Within r2SCAN+rVV10, the rubidium copper vanadium sulfide Rb<sub>2</sub>CuVS<sub>4</sub> [Fddd] is found to have an E<sub>form</sub> of -1.21 eV atom⁻¹. CsCl-type IrLu was studied in r2SCAN meta-GGA, where its E<sub>form</sub> equals -0.98 eV atom⁻¹. Measurements on IrLu (Pm-3m) find a formation enthalpy of -171 kJ/mol (298 K, high temperature calorimetry). NiSO<sub>4</sub> [Cmcm] was studied in revTPSS, where its theoretical band gap equals 1.73 eV. Within vdW-DF2, tetragonal Na<sub>3</sub>PS<sub>4</sub> [P-42<sub>1</sub>c] is found to have an E<sub>form</sub> of -1.00 eV atom⁻¹.